| Compound | System | Theory | Remark | Result |
|---|---|---|---|---|
| bare Mo(110) | reaction C4H10N* → C4H9N + H* at a full inhibitor layer of butylamine (bound by BuNH2 → C4H10N* + ½ H2; 5.9 per nm²), 1.54 nm² cell | r2SCAN+rVV10 | - | Bader charge of the reacting C atom at the transition state 0.22 e; Bader charge of the reacting N atom at the transition state -1.25 e; Bader charge of the reacting H atom at the transition state -0.28 e |
| bare (0001) face of ruthenium | reaction Ru(chd)(CO)3 → Ru(chd)(CO)2* + CO* (Ru(chd)(CO)3 = tricarbonyl(1,3-cyclohexadiene)ruthenium) at a full inhibitor layer of trimethoxy(propyl)silane (bound by Si(nPr)(OMe)3 → SiC6H15O3* + ½ H2; 1.9 per nm²), less one molecule per cell,, 1.57 nm² of surface per supercell | r2SCAN+rVV10 | an unconfirmed saddle | Bader charge of the reacting C atom at the transition state 0.47 e |
| bare (0001) face of cobalt | reaction Ru(EtCp)2 → C14H17Ru* + H* (by C-H scission; Ru(EtCp)2 = bis(ethylcyclopentadienyl)ruthenium) at a full inhibitor layer of acetic acid (bound by AcOH → C2H3O2* + ½ H2; 6.8 per nm²), less one molecule per cell,, 1.47 nm² of surface per supercell | r2SCAN+rVV10 | - | Bader charge of the reacting C atom at the transition state -0.17 e; Bader charge of the reacting H atom at the transition state -0.17 e |
| silanol-terminated SiO$_{2}$(101) in the α-cristobalite structure, α$_{OH}$ = 4.9 OH/nm² (single silanols only) | reaction O-AlMe(OiPr)* + O → O-Al(OiPr)(CH2)* + OH (hydrogen abstraction by a radical; following O-H* + AlMe2(OiPr) → O-AlMe(OiPr)* + CH4; the grafted Al is bonded to one O and one OH of the surface), slab model with a 1.63 nm² lateral cell | r2SCAN+rVV10 | - | Bader charge of the reacting C atom at the transition state -0.76 e; Bader charge of the reacting H atom at the transition state 0.16 e; Bader charge of the reacting O atom at the transition state -0.23 e |
| bare W(110) | reaction Ru(EtCp)2 → C14H17Ru* + H* (by C-H scission; Ru(EtCp)2 = bis(ethylcyclopentadienyl)ruthenium) at a full inhibitor layer of ethanol (bound by EtOH → C2H5O* + ½ H2; 6.7 per nm²), less one molecule per cell,, 1.48 nm² cell | r2SCAN+rVV10 | the reference layer relaxed to a lower form | Bader charge of the reacting C atom at the transition state -0.22 e; Bader charge of the reacting H atom at the transition state -0.19 e |
| bare (111) face of platinum | reaction Ru(tmm)(CO)3 → C7H5O3Ru* + H* (by C-H scission; Ru(tmm)(CO)3 = tricarbonyl(trimethylenemethane)ruthenium) at a full inhibitor layer of aniline (bound by aniline → aniline*; 1.8 per nm²), 1.67 nm² of surface per supercell | r2SCAN+rVV10 | the inhibitors move aside, over an unknown barrier | Bader charge of the reacting C atom at the transition state -0.14 e; Bader charge of the reacting H atom at the transition state 0.03 e |
| otherwise H-passivated 4H-SiC(11-20) | reaction Br* + H* → HBr(g) (recombinative desorption) at two bonded surface atoms (Si-Br and C-H), slab model with a 1.07 nm² lateral cell | r2SCAN+rVV10 | the saddle may be that of another motion | Bader charge of the reacting C atom at the transition state -2.78 e; Bader charge of the reacting Si atom at the transition state 2.73 e; Bader charge of the reacting H atom at the transition state 0.16 e; Bader charge of the reacting Br atom at the transition state -0.10 e |
| bare Cu(111) | reaction Hacac → C5H7O2* + H* (by C-H scission; Hacac = acetylacetone (enol)), 0.88 nm² cell | r2SCAN+rVV10 | - | Bader charge of the reacting C atom at the transition state -0.14 e; Bader charge of the reacting H atom at the transition state -0.10 e |
| bare (001) face of TiSi$_{2}$ in the C54 structure (Strukturbericht notation) | reaction butanal → C4H7O* + H* (by C-H scission), 1.57 nm² of surface per supercell | r2SCAN+rVV10 | other bonds change too; the slab has a lower form | Bader charge of the reacting C atom at the transition state 0.06 e; Bader charge of the reacting H atom at the transition state -0.38 e |